Computed values

Tl2GeTeO6 (R3) / r2SCAN+rVV10 / layer electron affinity: 2.39 eV / layer thickness between outermost nuclei: 5.34 Å / layer strain when freed: -0.3 % / layer spacing in the crystal: 7.27 Å / shortest contact between layers: 3.53 Å
Sn2HgMgP4 (I-4, #82), vacancy on the P sublattice, growth conditions giving the lowest defect formation energy / r2SCAN+rVV10 with HSE06 band edges (remark: further charges may be stable) / formation energy with Fermi level in mid gap: 1.48 eV
CaPd5P2 (Immm), (103) surface, ending in P over 2 Pd / r2SCAN meta-GGA / tensile surface stress averaged over directions: 1.5 N/m
GaAuCu2Te4 (I-42m, #121), (101) facet, terminated by a half-occupied layer of Au over Te / r2SCAN+rVV10 / tensile surface stress averaged over directions: 0.8 N/m